First-principles data

| Compound | Symmetry | Functional | Bulk modulus B [GPa] |
|---|---|---|---|
| scandium tantalum nitride (ScTaN$_2$) | P6$_3$/mmc | DFT (r2SCAN) | 293 |
| Ti$_2$TcPd$_5$ intermetallic | Pmmm | DFT (r2SCAN) | 201 |
| Ba$_2$PdGeSi$_2$ | Fmmm | r²SCAN+rVV10 | 62 |
| Tl4Sn5S12 | P-1 | r²SCAN+rVV10 | 32 |